DFT results

We ran DFT-r2SCAN on SnGe$_2$S$_6$ [C2/c] and found that its ΔH$_f$ is -0.4 eV per atom.
When In$_3$B$_2$AsSb$_4$ [R3m] is calculated with PET-OMAD-S (machine-learned potential) (remark: doubtful: the cell isn't fully relaxed), the ΔH$_f$ is 0.3 eV per atom.
We ran DFT (LDA) on Ba$_4$SnP [P4/mmm] and found that its ΔH$_f$ is -0.7 eV per atom.
When Ca$_3$InO [Pm$\bar{3}$m] is calculated with DFT-PBEsol, the ΔH$_f$ is -1.5 eV per atom.
We ran rev-vdW-DF2 on TaNi$_5$ [Cmmm] and found that its ΔH$_f$ is -0.3 eV per atom.
We ran DFT-HSE06 on NbCuSe2 [P63mc] and found that its ΔH$_f$ is -0.8 eV per atom.
We ran DFT-PBEsol on Cu$_8$SF$_6$ [R$\bar{3}$] and found that its ΔH$_f$ is -0.8 eV per atom.
When Y$_2$In$_2$SeS$_5$ [P1] is calculated with DFT-r2SCAN, the ΔH$_f$ is -1.5 eV per atom.
We ran DFT-HSE06 on InGa$_3$AlP$_5$ [R3m] and found that its ΔH$_f$ is -0.5 eV per atom.
We ran DFT-PBEsol on LaBiO$_2$Se [I4mm] and found that its ΔH$_f$ is -2.1 eV per atom.
We ran vdW-DF on Pd$_5$In$_7$ [I4mm] (remark: doubtful: it includes the strain energy of another functional's geometry) and found that its ΔH$_f$ is -0.3 eV per atom.
We ran AM05 on InGa$_2$SbAs$_4$ [Pmm2] (remark: doubtful: it includes the strain energy of another functional's geometry) and found that its ΔH$_f$ is 0.0 eV per atom.
We ran PET-OMAD-S (machine-learned potential) on LaTlS2 [R3m] and found that its ΔH$_f$ is -1.4 eV per atom.
We ran OFR2 on NiTiAl$_2$ [P3m1] and found that its ΔH$_f$ is -0.2 eV per atom.
We ran r²SCAN+SOC on Ba2Al7Sn [P-4m2] and found that its ΔH$_f$ is -0.3 eV per atom.
We ran DFT-r2SCAN on SnC$_3$Si$_6$ [Cm] and found that its ΔH$_f$ is 0.3 eV per atom.